We ran hybrid DFT (HSE06) on vanadium (V, which isn't a vacancy) on Si's site in α-quartz SiO2 (P3221) (in its lowest form at each charge) (remark: not checked against measurements) and found that its (0/1+) level relative to the valence band maximum is 2.85 eV, its pressure coefficient of the (+1/0) charge transition level with respect to the valence band edge is 42 meV/GPa and its d[E_C − ε(+1/0)]/dP is 63 meV/GPa.
When interstitial hydrogen in low-density amorphous InGaZnO4 (5.24 g/cm³) (hydroxyl on Ga and In (O–metal distances 1.85 and 2.15 Å in that order), charge -1, closest O to H outside the hydroxyl at 1.67 Å) is calculated with DFT (r2SCAN) (remark: a learned potential made the glass; this method's wavenumbers just missed their lab check), the harmonic O–H stretch wavenumber is 3042 cm^-1, the bond length d(O-H) is 0.998 angstrom and the Bader net charge on hydrogen is 0.64 e.